- (11-20)-oriented Cu1 Zn1 surface (R-3m), 6.5 Å thick: LDA surface energy per unit area 1.70 J/m^2
- ordered Si0.375Ge0.625 (Pmm2), +0.75% biaxial strain in the (100) plane ({110} of the parent cubic lattice): PBEsol computed E_LUMO − E_HOMO 0.126 eV
- K2Au2GeSe4 (Fddd), (010) surface, 10.5 Å film: LDA ionization potential (IP) 5.25 eV
- (010)-oriented Ge1 Si1 W1 surface (Cmcm), 16.1 Å thick: LDA N(E) within ~0.2 eV of EF 0.512 states/eV per atom
- (100)-oriented P2 Ta1 V1 surface (Imm2), 6.5 Å thick: PBE surface energy per unit area 2.59 J/m^2
- (010)-oriented Ag3 Br4 Li1 surface (C2/m), 6.1 Å thick: PBE ionization potential (IP) 5.54 eV
- Ca3SSe2 (P-6m2), (11-20) surface, 4.1 Å film: PBE conduction band minimum below the vacuum level 2.79 eV
- ordered Sb2S1.5Te1.5 (Cm): PBE+D3(BJ) cell length a 19.72 Å, lattice parameter b 4.085 Å, lattice parameter c 6.964 Å, mass density 5.801 g/cm³, mean nearest-neighbour (NN) spacing 2.760 Å, angle β between the conventional lattice vectors a and c 99.64 °
- Cd2 Mg1 S1 Se2 (P2_1): LDA formation energy from the elements -0.84 eV per atom
- AuPS4 (I-4): PBE formation energy from the elements -0.03 eV per atom
- Au2O3 (Fdd2), (010) surface, 12.8 Å film: r2SCAN conduction band minimum below the vacuum level 6.28 eV
- Co1 Hf2 Mn1 (P4/mmm): LDA N(E) within ~0.2 eV of EF 0.609 states/eV per atom, ⟨vF⟩ 2.663 10⁵ m/s